formula, functional, remark, result
Σ9 (114)[1-10] symmetric tilt grain boundary in diamond-cubic C, r2SCAN, not checked against measurements; a lower structure may exist, "reversible work of separation into plain, relaxed crystal faces 10.83 J/m2"
"Σ67 STGB in fcc Rh (GB plane (972), rotation axis [1̄11])", r2SCAN, not checked against measurements, "reversible work of separation into plain, relaxed crystal faces 3.80 J/m2; ideal work of cleavage of the bulk crystal on the GB planes 5.36 J/m2"
monoclinic HfO₂ with a (121) twin boundary, r2SCAN, not checked against measurements, "reversible work of separation into plain, relaxed crystal faces 2.51 J/m2; ideal work of cleavage of the bulk crystal on the GB planes 3.98 J/m2"
Σ11 (332)[1-10] symmetric tilt grain boundary in rock-salt ZrN, r2SCAN, not checked against measurements; a lower structure may exist, "reversible work of separation into plain, relaxed crystal faces 3.33 J/m2"
the Σ75 (7-51)[11-2] symmetric tilt grain boundary in rock-salt TaC, r2SCAN, not checked against measurements; a lower structure may exist; may depend on the cell's size, "reversible work of separation into plain, relaxed crystal faces 4.09 J/m2"
rock-salt TiN Σ3 (557̄)/(1̄1̄3)[11̄0] asymmetric tilt grain boundary, r2SCAN, not checked against measurements, "reversible work of separation into plain, relaxed crystal faces 3.41 J/m2; ideal work of cleavage of the bulk crystal on the GB planes 5.92 J/m2"
(224̄7) twin boundary in TaN with the WC structure, r2SCAN, not checked against measurements; a lower structure may exist, "reversible work of separation into plain, relaxed crystal faces 4.03 J/m2"
(401) TB in β-Ga₂O₃, r2SCAN, not checked against measurements, "reversible work of separation into plain, relaxed crystal faces 2.04 J/m2; ideal work of cleavage of the bulk crystal on the GB planes 3.04 J/m2"
the Σ59 (553)[1-10] symmetric tilt grain boundary in fcc Ag, r2SCAN, not checked against measurements, "reversible work of separation into plain, relaxed crystal faces 1.53 J/m2; ideal work of cleavage of the bulk crystal on the GB planes 2.00 J/m2"
symmetric (301)[010] tilt boundary of a rutile TiO₂ bicrystal, r2SCAN, not checked against measurements; may depend on the cell's size, "reversible work of separation into plain, relaxed crystal faces 2.15 J/m2"
the Σ13 (320)[001] symmetric tilt grain boundary in β-Sn, r2SCAN, not checked against measurements; r2SCAN puts another bulk phase lower; may depend on the cell's size, "reversible work of separation into plain, relaxed crystal faces 0.75 J/m2"
the (20-23)[1-210] symmetric tilt grain boundary in AlB2-type TiB2, r2SCAN, not checked against measurements, "reversible work of separation into plain, relaxed crystal faces 3.81 J/m2; ideal work of cleavage of the bulk crystal on the GB planes 7.25 J/m2"
Σ = 11 (332) symmetrical tilt boundary about [11̄0] in f.c.c. gold, r2SCAN, not checked against measurements, "reversible work of separation into plain, relaxed crystal faces 1.52 J/m2; ideal work of cleavage of the bulk crystal on the GB planes 1.85 J/m2"
the (11-22)[1-100] symmetric tilt grain boundary in hcp Hf, r2SCAN, not checked against measurements; the boundary is a wide layer, "reversible work of separation into plain, relaxed crystal faces 3.91 J/m2"
monoclinic ZrO₂ with a (021) twin boundary, r2SCAN, not checked against measurements; a lower structure may exist; may depend on the cell's size, "reversible work of separation into plain, relaxed crystal faces 2.48 J/m2"
Σ59 (7-13)[11-2] symmetric tilt grain boundary in diamond-cubic Ge, r2SCAN, not checked against measurements, "reversible work of separation into plain, relaxed crystal faces 1.72 J/m2; ideal work of cleavage of the bulk crystal on the GB planes 2.36 J/m2"
the (20-21) twin boundary in WC-type WC, r2SCAN, not checked against measurements, "reversible work of separation into plain, relaxed crystal faces 5.08 J/m2; ideal work of cleavage of the bulk crystal on the GB planes 7.84 J/m2"
Σ59 (553)[1-10] symmetric tilt grain boundary in rock-salt TiC, r2SCAN, not checked against measurements, "reversible work of separation into plain, relaxed crystal faces 7.38 J/m2; ideal work of cleavage of the bulk crystal on the GB planes 9.89 J/m2"
Σ3 [11̄0] (554̄)_1/(1̄1̄8)_2 asymmetric tilt boundary in a bcc Nb bicrystal, r2SCAN, not checked against measurements, "reversible work of separation into plain, relaxed crystal faces 4.48 J/m2; ideal work of cleavage of the bulk crystal on the GB planes 5.07 J/m2"
the (10-15)[1-210] symmetric tilt grain boundary in hcp Zr, r2SCAN, not checked against measurements; r2SCAN puts another bulk phase lower; may depend on the cell's size, "reversible work of separation into plain, relaxed crystal faces 2.98 J/m2"
Σ89 (994)[1-10] symmetric tilt grain boundary in bcc Ta, r2SCAN, not checked against measurements; may depend on the cell's size, "reversible work of separation into plain, relaxed crystal faces 4.34 J/m2"
Σ55 (9-52)[11-2] symmetric tilt grain boundary in bcc W, r2SCAN, not checked against measurements, "reversible work of separation into plain, relaxed crystal faces 5.01 J/m2; ideal work of cleavage of the bulk crystal on the GB planes 7.91 J/m2"
Σ27 (115)[1-10] symmetric tilt grain boundary in rock-salt MgO, r2SCAN, not checked against measurements, "reversible work of separation into plain, relaxed crystal faces 2.89 J/m2; ideal work of cleavage of the bulk crystal on the GB planes 5.14 J/m2"
the (33-61) twin boundary in WC-type MoP, r2SCAN, not checked against measurements, "reversible work of separation into plain, relaxed crystal faces 3.09 J/m2; ideal work of cleavage of the bulk crystal on the GB planes 5.07 J/m2"